Compound & Symmetry & Theory & Calculated bandgap energy [eV] \\
\hline
intermetallic Co3Al & Fm-3m & r2SCAN & 0.00 \\